Computed values

rhombohedral ScGaAs2 (space group R3m) | mBJ | directional harmonic mean hole mass ⟨1/mh*⟩⁻¹ 0.366 m_e
As2SSeI2 (space group Pmn21) | PBE+D3(BJ) | directional harmonic mean hole mass ⟨1/mh*⟩⁻¹ 0.628 m_e
monoclinic LuCsSeS (space group P2/m), superlattice with 1/1 periodicity | r²SCAN | directional harmonic mean hole mass ⟨1/mh*⟩⁻¹ 0.474 m_e
trigonal ordered ZnSe0.5S0.5 (space group P3m1), superlattice with 4/4 periodicity | GLLB-SC | directional harmonic mean hole mass ⟨1/mh*⟩⁻¹ 0.427 m_e
monoclinic ordered CdPbS0.5Se0.5Te (space group Pm), superlattice with 1/1 periodicity | PBE | directional harmonic mean hole mass ⟨1/mh*⟩⁻¹ 0.178 m_e
PbBrCl (space group Cmmm), 1 + 1 superlattice | GLLB-SC | directional harmonic mean hole mass ⟨1/mh*⟩⁻¹ 1.156 m_e
rhombohedral ordered LiTa0.5Nb0.5O3 (space group R3), superlattice with 1/1 periodicity | RPBE | directional harmonic mean hole mass ⟨1/mh*⟩⁻¹ 2.086 m_e
tetragonal ordered CaTe0.5Se0.5 (space group P4/nmm), superlattice with 2/2 periodicity | PBE | directional harmonic mean hole mass ⟨1/mh*⟩⁻¹ 0.329 m_e
monoclinic hafnium silicate (space group P2_1/c) | PBE | directional harmonic mean hole mass ⟨1/mh*⟩⁻¹ 2.177 m_e
orthorhombic Cd2SeSO8 (space group Amm2), superlattice with 1/1 periodicity | PBE | directional harmonic mean hole mass ⟨1/mh*⟩⁻¹ 1.786 m_e
cubic strontium zirconate (space group Pm-3m) | r²SCAN (remark: doubtful) | directional harmonic mean hole mass ⟨1/mh*⟩⁻¹ 1.278 m_e
monoclinic ordered In0.5Ga0.5Se0.5S0.5 (space group Pm), superlattice with 3/3 periodicity | PBEsol | directional harmonic mean hole mass ⟨1/mh*⟩⁻¹ 0.430 m_e
tetragonal ordered Al0.5Ga0.5P (space group P-4m2), superlattice with 2/2 periodicity | PBEsol | directional harmonic mean hole mass ⟨1/mh*⟩⁻¹ 0.272 m_e
SiGeN2O (space group Cm), 1 + 1 superlattice | PBE+D3(BJ) (remark: doubtful) | directional harmonic mean hole mass ⟨1/mh*⟩⁻¹ 3.106 m_e
hexagonal SnKP (space group P6_3mc) | LDA | directional harmonic mean hole mass ⟨1/mh*⟩⁻¹ 0.359 m_e
orthorhombic ordered Cd0.5Zn0.5Se0.5S0.5 (space group Pmm2), superlattice with 3/3 periodicity | PBE | directional harmonic mean hole mass ⟨1/mh*⟩⁻¹ 0.261 m_e